Calculated properties

zincblende zinc monoselenide, P substitutional on Se, charge state -1 / PBEsol (partly with r2SCAN force constants) + T-matrix (remark: not checked against measurements; the defect's scattering is probably a little low; a charged defect's resonance can depend on the cell's size) / first (lowest) phonon-scattering resonance frequency, from phase shifts, whether sharp or broad 2.8 THz
cubic Y2O3 in Ia-3, Hf on Y's site next to interstitial O, charge 0, spin 1/2, on the Y site with 6 O at a mean 2.28 Å, about C1 symmetry, nucleus: Y with 7 O at 2.23 to 2.52 Å, 2.52 Å from the atom with the most spin / DD-PBE0 on HSE06 geometries (remark: this charge is never the stable one) / atomic spin population (Voronoi partitioning) 0.006 electrons
bare Ru(0001), surface Ru atom (bonded to 9 Ru, and to O of the adsorbate; level with the adsorbate-free surface's top heavy atom; one of 3 alike) beside intact adsorbed Ru(acac)3, coverage 0.63 per nm² / r2SCAN ΔSCF on r2SCAN+rVV10 geometries (remark: its lab check passed, but had no case like this; partly dissociated, with a bond stretched by over 18%) / Ru 3d5/2 core-level binding energy relative to EF (calibrated against one experimental peak) 279.88 eV / ΔEB(Ru 3d5/2) relative to the substrate line -0.11 eV / initial-state contribution to the Ru 3d5/2 core-level shift relative to the substrate peak -0.04 eV / Ru 3d5/2 final-state shift vs. the substrate line -0.07 eV
orthorhombic silicon carbodiimide nitride in Aea2, Mo in an interstitial position / HSE06 hybrid DFT (remark: a lower state may be missing; this method missed its lab check on levels) / free-to-bound emission linewidth at 300 K (electron capture in charge state +1) 0.69 eV
bare (100) face of MgO, surface Mg atom (bonded to 5 O, and to Cl of the adsorbate; 0.1 Å above the adsorbate-free surface's top heavy atom; one of 3 alike) beside intact adsorbed SiHCl3, θ = 0.71 nm⁻² / r2SCAN ΔSCF on r2SCAN+rVV10 geometries (remark: its lab check passed, but had no case like this; its calibration, in a metal, may not carry over; a bond of the surface opens) / Mg 2p3/2 BE (vs. E_vac of the adsorbate-free surface, one-point calibration to experiment) 53.90 eV
intermediate in the gas-phase formation of Al(C2H5)3 and Zn(C2H5)F from Al(C2H5)2F and Zn(C2H5)2 via ligand exchange, 2S+1 = 1, bonds present: old and new, off-path structure / r2SCAN-D4//ωB97X-D3(BJ) (remark: not checked against measurements) / H − H(separated reactants) at 298 K -72.2 kJ mol⁻¹
β-Si3N4(0001) functionalized with OH at 6.0/nm² and NH at 6.0/nm², band of the O-H stretch of hydrogen-bonded OH bonded to Si (3 modes per cell) at the reacting site before the step O-H* + HfCl4 → O-HfCl3* + HCl, 1.5 nm² per periodic cell / rev-vdW-DF2 (remark: not checked against measurements) / out-of-plane IR intensity per cell 19 km/mol
monoclinic zirconium(IV) oxide in P21/c, native O interstitial, N↑ − N↓ equivalent to 1 μB at q = -1 and 0 μB at q = -2 / HSE06 + one-dimensional multiphonon theory (remark: one charge is never the lowest (negative U); the host also self-traps holes; from an extrapolated curve; near or past the s-wave limit, so it only shows fast capture; such values missed their lab check badly, and real capture can be far faster) / direct multiphonon-emission cross section for valence-band hole capture at 300 K, q = -2 1.1e-14 cm² / direct multiphonon-emission cross section for valence-band hole capture at 150 K, q = -2 1.4e-14 cm² / direct multiphonon-emission cross section for valence-band hole capture at 450 K, q = -2 9.9e-15 cm² / direct multiphonon hole capture coefficient at 300 K for the defect in charge state -2 6.9e-08 cm³/s / apparent activation energy Eσ for hole capture at charge -2, from the cross-section near 300 K -0.01 eV
clean Pt(111), surface Pt atom (bonded to 9 Pt, and to C of the adsorbate; 0.2 Å above the adsorbate-free surface's top heavy atom; one of 2 alike) beside reacted GaEt3 (split into C2H5Ga (on Pt) and 2 × C2H5 (on Pt)), θ = 0.94 nm⁻² / RPBE ΔSCF on r2SCAN+rVV10 geometries (remark: its lab check passed, but had no case like this; other products may be lower) / Pt 4f7/2 core-level binding energy relative to EF (calibrated against one experimental peak) 71.43 eV / ΔEB(Pt 4f7/2) relative to the substrate line 0.37 eV
α-cristobalite SiO2(101) with a single-silanol density of 4.9 nm⁻², band of the symmetric C-H stretch of CH3 bonded to Al (2 modes per cell) at the reacting site after the step O-SiMe3* + AlMe3 → O-AlMe2* + SiMe4 (earlier: SiMe3(NMe2) binds at O-H and loses NMe2 as HNMe2), 1.6 nm² per periodic cell / rev-vdW-DF2 (remark: such values missed their lab check in r2SCAN+rVV10; the product may have lower forms) / harmonic vibrational frequency (intensity-weighted average) 2904 1/cm
gaseous CF2BrCF2Br, name: 1,2-dibromotetrafluoroethane / binary-encounter-Bethe (BEB) theory on G0W0 levels//ωB97X-D3(BJ) (remark: not checked against measurements) / ⟨σ_ion v⟩ for Maxwellian electrons at kT_e = 2 eV 2e-16 m³/s / ⟨σ_ion v⟩ for Maxwellian electrons at kT_e = 3 eV 2e-15 m³/s / ⟨σ_ion v⟩ for Maxwellian electrons at kT_e = 5 eV 1.5e-14 m³/s / ⟨σ_ion v⟩ for Maxwellian electrons at kT_e = 10 eV 8.8e-14 m³/s
CH2CHCCH adsorbed on the Al-terminated NiAl(100) surface / rev-vdW-DF2 (remark: this method missed its lab check on binding energies) / harmonic Gibbs free energy of adsorption at 10 Pa and 200 °C -2.37 eV / harmonic Gibbs free energy of adsorption at 10 Pa and 300 °C -2.06 eV / harmonic Gibbs free energy of adsorption at 10 Pa and 400 °C -1.76 eV
a-In–Ga–Zn–O with cation ratio In:Ga:Zn = 2:3:1, Ga atom (with a share of the trapped electrons; neighbours O at 1.88, 1.91 and 1.96 Å; nearest metal In at 2.65 Å; 3.05 Å from the defect) at interstitial H (charge -1; as a hydroxyl; nearest metals Ga at 2.4 Å, Zn at 2.6 Å, In at 2.8 Å, Ga at 3.0 Å and Ga at 3.1 Å) / LAK on r2SCAN geometries (remark: such values missed their lab check; a learned potential made the glass; metals trap two of the electrons, and in HSE06 such forms are almost never as stable as charge +1; includes a lasting rearrangement of the glass; the sign means little, as η is near 1) / ⁷¹Ga quadrupolar coupling constant C_Q -29.6 MHz / ηQ 0.88
freestanding (001)-oriented Hf0.5Zr0.5O2 thin film 6 cation layers thick, cut from the ferroelectric orthorhombic Pca2_1 phase, P ∥ c, Hf/Zr layer-ordered, 1×2 supercell, passivated by 2 OH⁻ on the +P face and 2 H⁺ on the −P face, 2 Lu_Hf + 1 V_O per 53 Å², dopants in the central layers / r2SCAN+rVV10 (remark: not checked against measurements; includes a rearrangement of a face) / Lu solution energy with bixbyite Lu2O3 as source and monoclinic HfO2 as sink -0.021 eV per Lu
Ba,W-codoped polar orthorhombic HfO2 (Pca2₁) with 3.12% Ba and 3.12% W on the cation sites, 0 GPa, Hf30BaWO64 quasirandom supercell, single configuration, single domain, 1-axis on the long axis, 3-axis on the polarization vector as defined from cubic fluorite / DFT (PBEsol) (remark: not checked against measurements) / elastic constant C44 85 GPa / elastic constant C55 81 GPa / elastic constant C66 120 GPa
a-In–Ga–Zn–O with cation ratio In:Ga:Zn = 2:1:3, In atom (bonded to 5 O and 1 H; to 6 O without the defect; 2.36 Å from the defect) at an O vacancy holding two H (charge +2; as one H on metal and a hydroxyl; the missing O was bonded to 3 In and 1 Zn; nearest metals In at 2.0 Å, Zn at 2.3 Å, In at 2.4 Å, In at 2.8 Å and Zn at 2.8 Å) / r2SCAN meta-GGA (remark: not checked against measurements; a learned potential made the glass; without the cell's charged background, about 0.2 eV higher per unit of positive charge; with the core hole its sign may differ) / initial-state chemical shift of the In 1s binding energy from its mean in the defect-free film -0.16 eV / initial-state In 1s core-level binding energy shift relative to the same atom in the defect-free structure 0.25 eV